Simulation summary

* hexagonal N1 Si3 Ti5 (P6₃/mcm), neutral O interstitial (Oᵢ), 36-atom cell, chemical potentials of the pure elements: DFT-LDA (remark: doubtful: it includes the strain energy of another functional's geometry) E_form -2.85 eV
* hexagonal As1 C2 In1 V4 (P6̄m2), Cr on the vanadium site (Cr(V)) (site 2 of 2), 1 out of 16: DFT (PBEsol) density of states within about 0.4 eV of the Fermi energy 0.642 states/eV per atom